Relaxed structures from a DFT study of Ga on Al's site near the interface of Al2O3 on Al0.25Ga0.75N(0001)

They can include metastable forms and reference structures, such as a clean host or a free molecule. Learned potentials proposed many of the starting structures, and made any amorphous part.

A periodic cell (Al70Ga57H4N75O79, charge -1, net moment 1 μB), relaxed in HSE06:
285
Lattice="11.4785 0 0 -0.4415 11.47 0 -0.3357 -0.4538 23.5157" pbc="T T T"
N 3.512 0.906 0.054
N 5.601 3.186 0.087
N 2.536 4.015 0.144
N 10.964 4.803 0.109
N 7.859 5.499 0.089
N 0.813 10.107 0.096
N 0.372 1.693 0.216
N 8.74 2.403 0.167
N 4.723 6.291 0.236
N 6.944 8.594 0.204
N 6.548 0.169 0.331
N 1.747 7.091 0.296
N 10.063 7.85 0.327
N 3.963 9.332 0.264
N 9.131 10.924 0.328
Al 5.191 1.468 0.748
Ga 2.197 2.191 0.735
Ga 10.492 3.017 0.748
Ga 7.366 3.724 0.701
Ga 4.331 4.466 0.783
Ga 1.227 5.268 0.808
Ga 9.588 6.007 0.804
Ga 6.553 6.768 0.789
Ga 2.587 10.635 0.761
Ga 10.968 11.353 0.815
Al 8.297 0.72 0.881
Al 3.499 7.582 0.855
Ga 0.372 8.366 0.858
Ga 8.686 9.096 0.897
Al 5.678 9.837 0.86
N 5.179 1.4 2.693
N 2.157 2.179 2.715
N 10.52 2.979 2.709
N 7.405 3.733 2.704
N 4.318 4.496 2.746
N 6.528 6.804 2.748
N 3.403 7.567 2.746
N 2.558 10.676 2.73
N 8.247 0.688 2.763
N 1.241 5.312 2.766
N 9.618 6.021 2.766
N 0.398 8.316 2.803
N 8.732 9.096 2.819
N 5.666 9.897 2.752
N 10.951 11.381 2.761
Al 6.508 0.188 3.339
Al 3.447 0.939 3.339
Ga 5.644 3.201 3.325
Ga 2.55 3.985 3.348
Ga 3.873 9.374 3.345
Ga 0.368 1.708 3.355
Ga 8.741 2.482 3.352
Ga 10.952 4.755 3.379
Ga 7.838 5.51 3.358
Ga 4.756 6.29 3.354
Al 1.685 7.052 3.376
Ga 10.074 7.812 3.38
Ga 6.958 8.585 3.401
Ga 0.814 10.125 3.395
Ga 9.167 10.896 3.391
N 6.52 0.185 5.242
N 3.404 0.905 5.258
N 0.31 1.731 5.315
N 8.782 2.483 5.314
N 5.644 3.221 5.286
N 2.542 3.984 5.301
N 10.925 4.713 5.34
N 7.81 5.551 5.315
N 4.794 6.32 5.314
N 1.664 7.041 5.276
N 10.032 7.843 5.333
N 3.839 9.394 5.299
N 0.824 10.135 5.343
N 9.169 10.846 5.345
N 6.985 8.568 5.354
Ga 8.283 0.688 5.92
Ga 5.175 1.436 5.899
Ga 2.095 2.2 5.941
Al 10.501 2.966 5.944
Ga 7.413 3.74 5.916
Ga 4.318 4.513 5.89
Ga 1.22 5.259 5.947
Ga 9.602 6.031 5.918
Al 6.528 6.812 5.908
Ga 3.429 7.588 5.91
Ga 0.345 8.333 5.927
Al 8.73 9.091 5.922
Ga 5.631 9.875 5.909
Al 2.551 10.639 5.918
Ga 11.386 -0.073 5.954
N 4.263 4.502 7.832
N 6.526 6.814 7.796
N 8.74 9.105 7.816
N 2.562 10.614 7.818
N -0.067 -0.042 7.911
N 8.273 0.717 7.878
N 5.154 1.453 7.852
N 2.053 2.236 7.918
N 10.49 2.916 7.854
N 7.429 3.709 7.87
N 1.244 5.23 7.921
N 9.611 6.015 7.858
N 3.429 7.628 7.862
N 0.341 8.318 7.874
N 5.578 9.885 7.856
Ga 5.619 3.244 8.44
Ga 4.751 6.304 8.414
Ga 6.949 8.626 8.435
Ga 6.492 0.198 8.501
Ga 3.389 0.929 8.503
Al 0.322 1.701 8.531
Al 8.741 2.459 8.456
Al 2.565 3.977 8.479
Ga 10.902 4.728 8.506
Ga 7.834 5.531 8.467
Ga 1.675 7.056 8.494
Ga 10.045 7.8 8.487
Al 3.85 9.384 8.461
Ga 0.801 10.1 8.516
Ga 9.181 10.893 8.481
N 8.765 2.482 10.337
N 4.756 6.283 10.333
N 5.591 3.279 10.376
N 2.641 3.985 10.389
N 7.798 5.546 10.413
N 10.037 7.767 10.424
N 6.915 8.707 10.368
N 3.84 9.417 10.355
N 9.187 10.889 10.419
N 6.447 0.212 10.464
N 3.355 0.899 10.469
N 0.29 1.699 10.473
N 10.867 4.711 10.479
N 1.686 7.029 10.458
N 0.833 10.048 10.472
Ga 7.393 3.726 10.917
Ga 1.226 5.208 10.898
Ga 8.27 0.697 11.048
Ga 5.11 1.52 11.027
Al 10.446 2.943 11.04
Al 4.369 4.569 10.994
Ga 6.488 6.874 10.958
Ga 3.48 7.601 10.969
Ga 8.727 9.112 10.982
Al 5.571 9.915 10.998
Ga -0.086 -0.167 11.133
Ga 2.07 2.235 11.062
Ga 0.321 8.252 11.103
Al 2.533 10.603 11.085
Ga 9.527 6.025 11.175
H 8.323 0.729 12.587
O 7.318 3.366 12.745
O 1.177 4.99 12.73
O 6.573 7.359 12.719
O 5.281 9.918 12.733
O 4.724 2.026 12.841
O 4.708 4.769 12.76
O 3.842 7.476 12.773
O 9.034 8.941 12.798
O 10.392 2.981 12.862
O -0.323 10.782 12.916
O 2.55 10.784 12.871
O 1.86 2.422 12.983
O 8.978 6.1 12.999
O 0.167 7.805 12.952
Al 5.676 3.385 13.632
Al 8.132 7.635 13.561
Al 0.495 3.569 13.672
Al 5.291 8.303 13.7
Al 8.736 2.838 13.75
Al 3.952 6.048 13.818
Al 0.822 6.381 13.781
Al 10.537 9.171 13.897
Al 4.105 10.753 13.859
Al 3.311 2.154 13.979
Al 1.082 11.126 14.097
O 8.685 1.27 14.628
O -0.363 5.341 14.596
O 2.373 6.213 14.691
O 5.548 0.389 14.822
O 4.136 3.523 14.843
Al 9.325 5.702 14.797
O 6.949 8.563 14.751
O 0.658 9.524 14.83
O 3.123 0.651 14.946
O 5.09 6.785 14.904
O 4.201 9.302 14.868
O 9.021 3.948 15.042
O 9.582 7.588 14.967
O 0.444 0.743 15.079
O 6.694 2.901 15.074
O 9.44 10.182 15.082
Al 10.159 0.422 15.258
O 0.818 3.308 15.398
Al 7.043 1.068 15.455
O 7.501 5.841 15.506
Al 7.991 9.535 15.85
Al 6.501 7.235 15.999
Al 7.499 4.132 16.173
Al -0.134 4.703 16.331
Al 4.509 0.742 16.363
O 7.254 10.998 16.43
Al 2.303 6.395 16.484
Al 0.543 1.886 16.58
Al 4.333 3.871 16.586
Al 3.998 9.019 16.565
Ga 0.96 9.468 16.668
O 10.302 1.247 16.788
O 9.726 5.679 16.792
O 2.492 8.126 16.841
Al 9.657 7.47 16.91
O 6.14 1.334 17.041
O 0.717 6.058 16.954
O 7.982 8.148 16.966
O 3.8 2.268 17.129
O 5.93 4.402 17.216
O 5.311 7.943 17.217
O 3.276 5.138 17.291
O 10.756 8.824 17.305
O 3.931 10.655 17.294
O -0.23 3.377 17.551
O 8.486 3.687 17.661
Al 7.101 0.257 17.963
Al 9.591 2.355 17.957
O 1.485 1.366 18.071
Al 9.096 5.232 18.555
O 8.464 1.069 18.652
Al 3.293 2.274 18.827
O 9.731 7.069 18.844
Al 5.131 7.547 18.942
O 1.957 9.962 18.908
Al 5.913 4.526 19.034
Al 10.29 9.217 18.986
O 5.822 10.667 19.096
Al 1.535 -0.01 19.237
O 2.126 3.612 19.231
Al 3.822 10.482 19.207
O -0.604 10.915 19.221
Al 0.293 3.326 19.324
Al 2.957 5.229 19.257
O 4.698 5.888 19.305
O 8.682 10.014 19.268
O 1.706 6.533 19.4
O 3.816 8.587 19.399
O 10.531 2.048 19.488
O 4.812 3.199 19.541
O 10.654 4.811 19.507
Al 9.837 0.368 19.569
O 3.411 0.659 19.58
O 7.542 5.097 19.581
Al 1.99 8.322 19.611
Al -0.16 6.558 19.657
Al 7.067 9.625 19.742
O 6.544 7.994 19.826
O 0.136 8.407 19.908
O 1.532 -0.234 21.159
O 0.563 3.504 21.223
O 3.067 5.053 21.198
O 3.906 10.517 21.211
O 9.29 0.523 21.302
O 6.722 2.008 21.254
Al 5.235 2.866 21.435
O 10.833 6.28 21.441
O 2.012 8.544 21.436
O 3.446 2.256 21.518
O 8.943 3.762 21.49
O 5.809 4.674 21.466
Al 7.602 5.038 21.521
O 7.23 9.675 21.518
Al 3.194 0.421 21.574
O 8.042 6.831 21.624
O 10.052 9.194 21.629
Al 10.608 4.462 21.685
O 4.858 7.542 21.655
Al 0.496 9.562 21.656
Al 8.342 2.036 21.784
Al 2.252 3.577 21.771
Al 6.646 7.982 21.762
Al 4.49 5.808 21.882
Al 3.668 8.899 21.893
Al 9.659 7.452 22.01
Al 8.757 10.383 22.018
H 0.049 1.204 22.713
H 6.233 -0.301 22.822
H 1.384 6.676 22.793

A periodic cell (Al70Ga57H4N75O79, charge -2), relaxed in HSE06:
285
Lattice="11.4785 0 0 -0.4415 11.47 0 -0.3357 -0.4538 23.5157" pbc="T T T"
N 3.531 0.904 0.064
N 5.621 3.181 0.098
N 2.55 4.007 0.148
N 10.982 4.808 0.078
N 7.88 5.495 0.089
N 0.838 10.136 0.145
N 0.387 1.698 0.217
N 8.762 2.392 0.159
N 4.741 6.284 0.233
N 6.964 8.587 0.182
N 3.966 9.324 0.21
N 6.564 0.163 0.311
N 1.76 7.095 0.275
N 10.094 7.853 0.276
N 9.156 10.912 0.307
Al 5.209 1.465 0.746
Ga 2.214 2.188 0.738
Ga 10.509 3.03 0.727
Ga 7.39 3.719 0.691
Ga 4.345 4.464 0.776
Ga 1.239 5.269 0.785
Ga 9.615 6.014 0.77
Ga 6.568 6.764 0.775
Al 3.514 7.583 0.828
Ga 0.388 8.37 0.843
Al 5.684 9.826 0.816
Ga 2.627 10.634 0.767
Ga 10.975 11.37 0.829
Al 8.317 0.708 0.858
Ga 8.709 9.082 0.867
N 8.26 0.687 2.746
N 5.194 1.403 2.691
N 2.17 2.183 2.718
N 10.533 2.989 2.696
N 7.42 3.736 2.698
N 4.331 4.5 2.741
N 9.633 6.032 2.743
N 6.54 6.808 2.737
N 3.415 7.574 2.727
N 5.675 9.899 2.722
N 2.579 10.682 2.735
N 1.254 5.32 2.751
N 0.41 8.323 2.791
N 8.747 9.098 2.796
N 10.96 11.393 2.769
Al 6.52 0.187 3.323
Al 3.461 0.946 3.339
Ga 8.755 2.484 3.337
Ga 5.658 3.207 3.318
Ga 2.562 3.994 3.338
Ga 7.855 5.517 3.341
Ga 4.767 6.296 3.34
Ga 3.89 9.376 3.337
Ga 0.379 1.722 3.353
Ga 10.964 4.766 3.362
Al 1.698 7.06 3.361
Ga 10.086 7.818 3.367
Ga 6.969 8.591 3.379
Ga 0.829 10.133 3.384
Ga 9.175 10.897 3.38
N 6.528 0.193 5.229
N 3.413 0.919 5.257
N 0.319 1.748 5.312
N 8.79 2.493 5.302
N 5.651 3.232 5.282
N 2.55 4 5.292
N 10.934 4.728 5.325
N 7.819 5.562 5.301
N 4.801 6.332 5.303
N 1.674 7.055 5.261
N 10.04 7.855 5.319
N 6.992 8.58 5.337
N 3.85 9.405 5.291
N 0.834 10.149 5.334
N 9.175 10.857 5.335
Ga -0.084 -0.058 5.943
Ga 8.287 0.701 5.912
Ga 5.185 1.446 5.896
Ga 2.105 2.22 5.939
Al 10.507 2.984 5.936
Ga 7.421 3.753 5.907
Ga 4.324 4.526 5.888
Ga 1.227 5.274 5.939
Ga 9.611 6.042 5.908
Al 6.536 6.824 5.896
Ga 3.437 7.6 5.905
Ga 0.354 8.346 5.916
Al 8.736 9.102 5.91
Ga 5.639 9.885 5.906
Al 2.561 10.652 5.913
N 5.158 1.469 7.849
N 10.491 2.942 7.843
N 4.263 4.522 7.831
N 9.616 6.029 7.846
N 6.53 6.828 7.785
N 8.741 9.121 7.8
N 2.571 10.636 7.812
N -0.063 -0.016 7.898
N 8.272 0.737 7.87
N 2.059 2.266 7.914
N 7.431 3.725 7.86
N 1.248 5.255 7.907
N 3.433 7.648 7.854
N 0.344 8.339 7.859
N 5.579 9.901 7.854
Ga 5.621 3.261 8.438
Ga 4.754 6.325 8.416
Ga 6.952 8.64 8.428
Ga 6.492 0.214 8.508
Ga 3.388 0.955 8.505
Al 0.326 1.733 8.518
Al 8.745 2.48 8.451
Al 2.561 4.011 8.493
Ga 10.913 4.752 8.513
Ga 7.84 5.546 8.461
Ga 1.677 7.077 8.494
Ga 10.048 7.815 8.476
Al 3.85 9.4 8.467
Ga 0.806 10.121 8.503
Ga 9.182 10.911 8.462
N 8.77 2.505 10.332
N 4.757 6.308 10.333
N 5.587 3.296 10.371
N 2.628 4.039 10.405
N 7.801 5.557 10.403
N 1.683 7.071 10.444
N 10.032 7.783 10.404
N 6.915 8.722 10.358
N 3.833 9.435 10.364
N 9.186 10.91 10.395
N 6.441 0.226 10.476
N 3.343 0.937 10.469
N 0.292 1.746 10.45
N 10.878 4.741 10.478
N 0.832 10.086 10.451
Ga 7.39 3.742 10.921
Ga 8.276 0.717 11.037
Ga 5.099 1.543 11.042
Al 10.451 2.982 11.047
Al 4.37 4.593 10.998
Ga 1.221 5.274 10.973
Ga 6.495 6.885 10.958
Ga 3.47 7.612 10.996
Ga 8.728 9.128 10.964
Al 5.57 9.919 11.002
Ga -0.081 -0.108 11.072
Ga 2.062 2.288 11.076
Ga 0.315 8.286 11.095
Al 2.526 10.639 11.089
Ga 9.532 6.04 11.181
H 8.356 0.744 12.575
O 7.308 3.353 12.743
O 6.59 7.355 12.714
O 5.275 9.868 12.735
O 4.704 2.046 12.849
O 4.721 4.761 12.754
O 1.121 5.186 12.795
O 3.804 7.425 12.799
O 9.037 8.975 12.778
O 10.387 3.038 12.86
O 0.144 7.963 12.939
O 2.564 10.846 12.874
O -0.309 10.934 12.862
O 1.848 2.541 12.981
O 8.984 6.093 12.988
Al 5.673 3.387 13.638
Al 8.155 7.649 13.569
Al 8.742 2.823 13.725
Al 0.465 3.739 13.73
Al 5.277 8.245 13.712
Al 10.591 9.4 13.751
Al 4.103 10.686 13.838
Al 3.924 5.98 13.86
Al 3.283 2.228 13.987
Al 0.775 6.573 14.024
Al 1.53 -0.162 14.13
O 8.648 1.266 14.617
O -0.398 5.295 14.643
O 6.897 8.559 14.749
O 5.486 0.35 14.817
Al 9.27 5.664 14.821
O 2.422 6.005 14.807
O 4.141 3.562 14.853
O 5.091 6.76 14.888
O 4.122 9.251 14.865
O 0.601 9.801 14.873
O 3.027 0.757 14.976
O 0.349 0.876 15.02
O 8.954 3.915 15.034
O 9.347 7.505 15.017
O 9.411 10.188 15.003
O 6.637 2.859 15.088
Al 10.112 0.423 15.263
Al 7.003 1.033 15.438
O 0.844 3.347 15.44
O 7.431 5.784 15.595
Al 7.995 9.493 15.815
Ga 0.63 8.273 15.913
Al 6.452 7.223 16.015
Al 7.462 4.076 16.195
Al 4.47 0.713 16.363
Al -0.167 4.666 16.382
O 7.267 10.976 16.392
Al 0.51 1.888 16.565
Al 4.346 3.839 16.602
Al 2.272 6.251 16.581
Al 3.893 8.966 16.569
O 10.278 1.159 16.827
O 9.715 5.602 16.772
O 2.458 8 16.942
O 6.119 1.269 17.035
Al 9.466 7.379 16.958
O 7.852 8.161 17.012
O 3.813 2.243 17.141
O 10.633 8.721 17.146
O 5.225 7.903 17.227
O 5.926 4.335 17.259
O 0.744 5.832 17.276
O 3.889 10.618 17.278
O 3.314 5.061 17.38
O -0.292 3.299 17.555
O 8.463 3.617 17.67
Al 7.101 0.198 17.939
O 1.475 1.358 18.04
Al 9.572 2.293 17.971
Al 9.079 5.137 18.573
O 8.443 1.011 18.672
Al 3.328 2.272 18.837
O 9.639 6.899 18.802
Al 10.393 9.266 18.803
O 1.985 9.98 18.92
Al 5.102 7.527 18.958
Al 5.914 4.497 19.058
O 5.849 10.585 19.064
Al 1.571 -0.005 19.211
O 8.751 9.961 19.213
Al 3.799 10.458 19.201
O -0.558 10.918 19.168
Al 0.304 3.241 19.317
O 2.134 3.56 19.276
Al 2.977 5.185 19.302
O 4.718 5.862 19.363
Al 9.848 0.315 19.549
O 10.519 1.992 19.503
O 10.654 4.707 19.529
Al -0.126 6.47 19.48
O 1.783 6.495 19.481
Al 1.942 8.312 19.53
O 3.808 8.569 19.492
O 3.42 0.665 19.578
O 4.822 3.174 19.573
O 7.541 5.023 19.608
O 0.117 8.283 19.628
Al 7.131 9.549 19.674
O 6.548 7.941 19.811
O 1.53 -0.178 21.175
O 0.571 3.431 21.236
O 3.096 5.001 21.231
O 3.907 10.523 21.207
O 9.314 0.483 21.291
O 6.733 1.97 21.275
O 10.878 6.26 21.363
O 1.931 8.588 21.395
O 3.476 2.236 21.548
Al 5.256 2.846 21.457
O 8.958 3.733 21.495
O 5.834 4.645 21.496
Al 7.626 5.015 21.521
O 7.317 9.616 21.463
Al 3.213 0.424 21.573
Al 10.631 4.452 21.613
O 8.084 6.81 21.61
O 10.171 9.197 21.608
O 4.874 7.522 21.661
Al 6.673 7.953 21.733
Al 0.531 9.659 21.749
Al 8.367 2.006 21.767
Al 2.259 3.538 21.768
Al 3.64 8.87 21.795
Al 4.515 5.787 21.872
Al 9.727 7.434 21.936
Al 8.817 10.345 21.995
H 0.072 1.211 22.713
H 6.238 -0.287 22.802
H 1.381 6.676 22.771

A periodic cell (Al70Ga57H4N75O79, charge -2), relaxed in HSE06:
285
Lattice="11.4785 0 0 -0.4415 11.47 0 -0.3357 -0.4538 23.5157" pbc="T T T"
N 3.527 0.914 0.051
N 5.616 3.192 0.088
N 2.548 4.019 0.138
N 10.98 4.813 0.084
N 7.876 5.505 0.086
N 0.83 10.122 0.091
N 0.386 1.701 0.208
N 8.757 2.408 0.161
N 4.738 6.298 0.219
N 6.959 8.601 0.192
N 3.973 9.34 0.234
N 6.561 0.176 0.32
N 1.76 7.1 0.28
N 10.082 7.857 0.306
N 9.145 10.93 0.318
Al 5.203 1.473 0.743
Ga 2.211 2.196 0.729
Ga 10.509 3.029 0.731
Ga 7.384 3.729 0.693
Ga 2.604 10.641 0.748
Ga 4.343 4.475 0.77
Ga 1.239 5.275 0.79
Ga 9.609 6.015 0.784
Ga 6.566 6.774 0.774
Al 3.514 7.591 0.833
Ga 0.387 8.377 0.841
Al 5.687 9.842 0.838
Ga 10.982 11.361 0.806
Al 8.312 0.725 0.87
Ga 8.703 9.099 0.881
N 5.191 1.402 2.69
N 2.169 2.181 2.711
N 10.534 2.982 2.697
N 7.42 3.733 2.699
N 4.331 4.499 2.736
N 6.539 6.808 2.735
N 3.416 7.574 2.728
N 5.677 9.903 2.736
N 2.572 10.682 2.723
N 8.259 0.691 2.755
N 1.254 5.316 2.752
N 9.633 6.026 2.752
N 0.411 8.322 2.79
N 8.745 9.1 2.806
N 10.963 11.388 2.754
Al 6.521 0.191 3.335
Al 3.459 0.942 3.338
Ga 8.757 2.483 3.349
Ga 5.657 3.204 3.32
Ga 2.563 3.987 3.339
Ga 7.851 5.513 3.343
Ga 4.768 6.293 3.341
Ga 3.885 9.38 3.334
Ga 0.381 1.713 3.353
Ga 10.966 4.756 3.366
Al 1.698 7.057 3.361
Ga 10.087 7.816 3.368
Ga 6.968 8.59 3.386
Ga 0.828 10.132 3.386
Ga 9.18 10.9 3.382
N 6.534 0.187 5.241
N 3.415 0.908 5.259
N 0.323 1.732 5.314
N 8.797 2.48 5.315
N 5.654 3.22 5.283
N 2.553 3.98 5.293
N 10.937 4.707 5.324
N 7.82 5.548 5.299
N 4.804 6.319 5.301
N 1.676 7.043 5.26
N 10.041 7.845 5.322
N 6.992 8.57 5.341
N 3.85 9.399 5.288
N 0.836 10.141 5.335
N 9.181 10.851 5.335
Ga 8.296 0.686 5.93
Ga 5.186 1.435 5.905
Ga 7.425 3.739 5.913
Ga 4.326 4.511 5.888
Ga 1.23 5.256 5.934
Ga 9.615 6.023 5.899
Al 6.539 6.81 5.895
Ga 3.442 7.592 5.896
Ga 0.358 8.338 5.916
Al 8.736 9.098 5.907
Ga 5.638 9.877 5.909
Al 2.562 10.642 5.92
Ga -0.082 -0.07 5.957
Ga 2.105 2.201 5.954
Al 10.516 2.965 5.953
N 4.267 4.497 7.829
N 9.623 5.997 7.83
N 6.536 6.807 7.78
N 3.444 7.633 7.84
N 8.737 9.12 7.794
N 2.573 10.618 7.821
N -0.058 -0.043 7.912
N 8.288 0.71 7.894
N 5.163 1.449 7.859
N 2.059 2.232 7.934
N 10.508 2.91 7.866
N 7.44 3.7 7.864
N 1.253 5.225 7.895
N 0.35 8.325 7.859
N 5.58 9.887 7.857
Ga 5.628 3.242 8.446
Ga 4.756 6.304 8.403
Ga 10.035 7.794 8.432
Ga 6.954 8.621 8.42
Ga 6.5 0.197 8.518
Ga 3.397 0.929 8.53
Al 8.755 2.458 8.466
Al 2.564 3.982 8.493
Ga 10.922 4.73 8.52
Ga 7.849 5.525 8.46
Ga 1.69 7.047 8.463
Al 3.853 9.382 8.472
Ga 0.812 10.108 8.522
Ga 9.203 10.888 8.509
Al 0.331 1.687 8.567
N 8.781 2.479 10.345
N 4.753 6.28 10.315
N 9.999 7.761 10.335
N 6.91 8.69 10.347
N 5.601 3.276 10.378
N 2.634 4 10.398
N 7.815 5.538 10.396
N 1.706 7.029 10.397
N 3.839 9.412 10.37
N 6.455 0.205 10.487
N 3.359 0.902 10.5
N 0.296 1.663 10.522
N 10.892 4.712 10.487
N 0.854 10.051 10.48
N 9.222 10.873 10.462
Ga 7.407 3.729 10.926
Ga 6.489 6.851 10.931
Al 4.369 4.569 10.99
Ga 1.236 5.249 10.973
Ga 3.473 7.584 10.983
Ga 0.304 8.23 10.979
Ga 8.719 9.082 10.96
Al 5.581 9.891 10.992
Ga 8.291 0.692 11.056
Ga 5.112 1.529 11.06
Ga 2.068 2.256 11.094
Al 10.466 2.944 11.061
Al 2.546 10.604 11.137
Ga 9.555 6.037 11.188
Ga -0.489 11.235 11.257
H 8.358 0.732 12.593
O 7.327 3.344 12.749
O 4.716 4.769 12.739
O 6.513 7.287 12.698
O -0.047 7.64 12.666
O 5.31 9.832 12.726
O 1.21 5.14 12.797
O 3.773 7.412 12.796
O 8.953 8.877 12.771
O 4.711 2.07 12.865
O 10.4 3.024 12.871
O 2.612 10.807 12.94
O 1.854 2.536 12.983
O 8.913 6.019 12.973
O -0.156 10.546 13.064
Al 8.056 7.56 13.542
Al 5.686 3.418 13.629
Al 8.761 2.816 13.739
Al 0.484 3.733 13.707
Al 5.248 8.201 13.706
Al 10.497 8.895 13.844
Al 4.181 10.665 13.834
Al 3.877 5.96 13.865
Al 0.756 6.605 13.933
Al 3.285 2.27 13.992
Al 1.181 11.188 14.307
O 8.671 1.24 14.611
O -0.391 5.325 14.603
O 6.886 8.516 14.739
O 5.514 0.357 14.802
O 4.119 3.652 14.844
Al 9.274 5.656 14.793
O 2.355 6.157 14.789
O 5.062 6.724 14.904
O 9.373 7.519 14.912
O 0.364 8.098 14.893
O 4.184 9.245 14.869
O 0.378 0.793 15.03
O 3.06 0.842 15.024
O 6.643 2.877 15.083
O 8.99 3.902 15.057
O 9.479 10.101 15.053
Al 10.131 0.359 15.264
Al 7.023 1.04 15.423
O 0.829 3.337 15.414
O 7.446 5.781 15.509
Al 7.993 9.472 15.795
Al 6.47 7.195 16.001
Al 7.471 4.095 16.185
Ga 0.951 9.305 16.155
Al 4.481 0.767 16.349
Al -0.152 4.7 16.34
O 7.275 10.961 16.377
Al 0.516 1.897 16.549
Al 2.253 6.383 16.549
Al 4.331 3.924 16.597
Al 3.963 9.01 16.575
O 10.283 1.207 16.788
O 9.71 5.672 16.758
Al 9.655 7.471 16.891
O 2.474 8.113 16.902
O 6.146 1.294 17.013
O 7.961 8.128 16.964
O 3.844 2.314 17.145
O 0.711 5.96 17.123
O 5.928 4.407 17.246
O 5.286 7.926 17.218
O 10.766 8.845 17.232
O 3.931 10.665 17.272
O 3.288 5.162 17.352
O -0.276 3.352 17.541
O 8.473 3.677 17.669
Al 7.118 0.213 17.918
Al 9.58 2.339 17.945
O 1.478 1.38 18.028
Al 9.103 5.228 18.539
O 8.455 1.046 18.639
Al 3.337 2.309 18.834
O 9.737 7.027 18.799
Al 5.13 7.556 18.947
Al 10.358 9.278 18.887
O 1.977 10.007 18.88
Al 5.925 4.539 19.055
O 5.847 10.636 19.065
Al 1.558 0.021 19.204
O 2.135 3.61 19.244
Al 3.815 10.497 19.18
O -0.579 10.955 19.194
Al 0.296 3.305 19.302
Al 2.959 5.242 19.267
O 8.725 10.007 19.251
O 4.712 5.899 19.354
O 1.739 6.555 19.429
O 3.825 8.608 19.413
O 10.515 2.047 19.487
O 10.662 4.79 19.516
Al 1.98 8.361 19.544
Al 9.841 0.366 19.553
O 3.422 0.69 19.567
O 4.835 3.208 19.568
O 7.556 5.099 19.589
Al -0.136 6.557 19.583
Al 7.106 9.607 19.71
O 6.558 7.985 19.817
O 0.134 8.416 19.836
O 1.54 -0.204 21.15
O 0.571 3.482 21.218
O 3.075 5.05 21.206
O 3.918 10.542 21.197
O 9.303 0.522 21.294
O 6.734 2.003 21.266
Al 5.253 2.87 21.445
O 10.859 6.294 21.404
O 2.003 8.579 21.399
O 3.464 2.261 21.527
O 8.954 3.764 21.488
O 5.831 4.677 21.476
Al 7.622 5.045 21.514
O 7.263 9.67 21.494
Al 3.204 0.434 21.561
Al 10.624 4.474 21.632
O 8.066 6.838 21.62
O 4.872 7.554 21.65
O 10.092 9.208 21.634
Al 0.509 9.591 21.642
Al 6.663 7.986 21.745
Al 8.361 2.038 21.773
Al 2.258 3.573 21.759
Al 3.668 8.91 21.844
Al 4.506 5.817 21.856
Al 9.691 7.461 21.98
Al 8.782 10.383 22.005
H 0.069 1.212 22.705
H 6.243 -0.285 22.811
H 1.391 6.683 22.776
